DFT results

Q: What does r2SCAN+U give for TlMnGaF<sub>6</sub> (#149)?
A: The site moments (Mn) is 4.28 μB.

Q: What does r2SCAN give for In<sub>2</sub>WO<sub>6</sub> (#13)?
A: The calculated least direct gap with spin-orbit coupling is 3.04 eV.

Task: estimate the r2SCAN result for Mn<sub>2</sub>Ni<sub>9</sub>Ir (#123).
Answer: sizes of spin moments (with spin-orbit coupling, Mn) 3.62 μB, sizes of spin moments (with spin-orbit coupling, Ni) 0.84 μB, sizes of spin moments (with spin-orbit coupling, Ir) 0.92 μB and net spin moment (with spin-orbit coupling) 15.21 μB per formula unit

Task: estimate the r2SCAN result for Pd8Bi2Sb (C2/m).
Answer: formation energy -0.29 eV per atom

Q: What does r2SCAN give for CuAgAu<sub>4</sub> (#12)?
A: The mean Bader basin volume (Cu) is 11.8 Å³, the mean Bader basin volume (Ag) is 15.2 Å³ and the mean Bader basin volume (Au) is 18.1 Å³.

Q: What does r2SCAN give for Sr<sub>2</sub>Pd<sub>8</sub>P (#38)?
A: The volume is 18.6 Å³ per atom.

Task: estimate the HSE06 result for ScTaV<sub>2</sub>O<sub>6</sub> (#146).
Answer: calculated least direct gap 2.65 eV and calculated band gap with spin-orbit coupling 2.34 eV

Task: estimate the r2SCAN+rVV10 result for RhBi<sub>3</sub>Te (#11).
Answer: nearest neighbours (Rh–Bi) 2.74 Å and nearest neighbours (Bi–Te) 3.06 Å

Q: What does r2SCAN give for BaPd<sub>4</sub>Al<sub>8</sub> (#139)?
A: The mean Bader charge (Ba) is 1.04 e, the mean Bader charge (Pd) is -1.94 e and the mean Bader charge (Al) is 0.84 e.

Task: estimate the r2SCAN result for Ba<sub>2</sub>Pd<sub>4</sub>AgGa<sub>3</sub> (#115).
Answer: mean Bader basin volume (Ba) 25.0 Å³, mean Bader basin volume (Pd) 23.0 Å³, mean Bader basin volume (Ag) 20.8 Å³ and mean Bader basin volume (Ga) 17.6 Å³

Q: What does r2SCAN give for CaLaMg2Au4 (P4/mmm)?
A: The interband ε2 (3 eV) is 5.2 and the interband ε2 (5 eV) is 5.9.

Task: estimate the r2SCAN result for K3IrF8 (I4/mmm).
Answer: r2SCAN gap without the coupling 2.97 eV

Q: What does r2SCAN+rVV10 shifted to the HSE06 gap give for C19H11Cl2MnN3 (P-1)?
A: The refractive index at 589 nm (at 26° from a) is 1.59, the refractive index at 589 nm (at 10° from b) is 2.13 and the refractive index at 589 nm (at 32° from c) is 2.29.

Task: estimate the r2SCAN result for ZrTi<sub>3</sub>N (#221).
Answer: nearest neighbours (Ti–N) 2.12 Å and nearest neighbours (Zr–Ti) 3.00 Å

Task: estimate the r2SCAN+rVV10 result for AgMgZn<sub>2</sub>Se<sub>4</sub> (#121) (remark: elastically unstable).
Answer: density 5.00 g/cm³

Q: What does r2SCAN give for FePt<sub>2</sub>Zn (#123)?
A: The nearest neighbours (Fe–Pt) is 2.67 Å and the nearest neighbours (Pt–Zn) is 2.67 Å.

Q: What does r2SCAN+U give for CsFeScF<sub>6</sub> (#5)?
A: The field gradient Vzz (Cs) is -7.27 ×10²¹ V/m², the field gradient's asymmetry (Cs) is 0.18, the quadrupole coupling size (Cs) is 0.603 MHz, the highest NQR line (Cs) is 0.129 MHz, the field gradient Vzz (Fe) is 19.8 ×10²¹ V/m² and the field gradient's asymmetry (Fe) is 0.13.

Task: estimate the r2SCAN+U+rVV10 shifted to the HSE06 gap result for RbCaTiBr<sub>6</sub> (#15).
Answer: calculated onset above band gap 0.13 eV, onset of direct absorption at 10 per μm 4.01 eV, direct absorption at 589 nm 0.00 per μm and efficiency of an ideal solar cell 0.5 μm thick by direct absorption 2.1 %

Task: estimate the r2SCAN result for PbMgOsO<sub>6</sub> (#149).
Answer: interband ε2 (0.5 eV) 5.9, interband ε2 (0.75 eV) 11, interband ε2 (1 eV) 16, interband ε2 (1.25 eV) 13, interband ε2 (1.5 eV) 9.7 and interband ε2 (2 eV) 5.9

Q: What does r2SCAN give for ZrNb2Ga2 (P4/mbm)?
A: The unscreened plasma energy of free electrons is 4.15 eV, the least unscreened plasma energy over polarisations is 3.30 eV, the lowest plasmon is 18.39 eV, the sunlight absorbed by an opaque piece is 47 %, the daylight through a 10 nm film is 26 % and the width of hyperbolic range is 0.00 eV.

Task: estimate the HSE06 result for PbTe5O11 (C2/c).
Answer: calculated least direct gap 4.36 eV, calculated band gap with spin-orbit coupling 4.21 eV and calculated least direct gap with spin-orbit coupling 4.21 eV

Q: What does r2SCAN+rVV10 give for C8H16N4O5 (P21)?
A: The energy above hull is 121 meV/atom, the cohesive energy is 4.50 eV/atom and the density is 1.54 g/cm³.

Q: What does r2SCAN+U give for CuMg30FeO32 (P4/mmm)?
A: The bulk over shear modulus is 1.36, the longitudinal sound speed is 9.35 km/s, the transverse sound speed is 5.69 km/s, the mean sound speed is 6.29 km/s, the Debye temperature is 890 K and the minimum lattice thermal conductivity is 2.6 W/(m K).

Q: What does r2SCAN give for Nb<sub>5</sub>Si<sub>3</sub> (#140)?
A: The interband ε2 (0.5 eV) is 77, the interband ε2 (0.75 eV) is 55, the interband ε2 (1 eV) is 45, the interband ε2 (1.25 eV) is 32, the interband ε2 (1.5 eV) is 30 and the interband ε2 (2 eV) is 24.

Q: What does r2SCAN+U+rVV10 give for Ag3MnCl8 (C2/m)?
A: The states at the Fermi level per eV per atom of its element (Ag 4d) is 0.48, the states at the Fermi level per eV per atom of its element (Mn 3d) is 0.18 and the states at the Fermi level per eV per atom of its element (Cl 3p) is 0.38.

Task: estimate the r2SCAN result for Y<sub>4</sub>Ag<sub>2</sub>In<sub>5</sub> (#10).
Answer: bulk modulus 64 GPa

Q: What does r2SCAN give for CrPd<sub>6</sub>Bi (#123)?
A: The mean Bader basin volume (Cr) is 11.1 Å³, the mean Bader basin volume (Pd) is 16.4 Å³ and the mean Bader basin volume (Bi) is 18.3 Å³.

Task: estimate the r2SCAN result for MgAg5 (Amm2).
Answer: width of hyperbolic range 0.00 eV and mean interband ε2 from 800 to 2500 nm 26

Task: estimate the r2SCAN result for ordered CaRhAs<sub>0.5</sub>P<sub>0.5</sub> (#26).
Answer: resistivity times mean free path along worst axis 42.8 ×10⁻¹⁶ Ω m²

Task: estimate the r2SCAN result for BaAg<sub>2</sub>O<sub>2</sub> (#141).
Answer: mean Bader charge (Ag) 0.42 e, mean Bader charge (Ba) 1.54 e and mean Bader charge (O) -1.19 e

Q: What does r2SCAN give for Co<sub>2</sub>Ni (#12) (remark: metallic, and in good metals electrons carry most of the heat)?
A: The bulk over shear modulus is 2.42, the longitudinal sound speed is 6.15 km/s, the transverse sound speed is 3.18 km/s, the mean sound speed is 3.56 km/s, the Debye temperature is 482 K and the minimum lattice thermal conductivity is 1.4 W/(m K).

Task: estimate the r2SCAN+U result for Mn3B7O13I (F-43c).
Answer: electrons per atom (filled shells, Mn 3d) 5.2, band centre from the valence band top (filled shells, Mn 3d) -2.55 eV, electrons per atom (filled shells, B 2p) 1.1, band centre from the valence band top (filled shells, B 2p) -6.77 eV, electrons per atom (filled shells, O 2p) 5.0 and band centre from the valence band top (filled shells, O 2p) -4.55 eV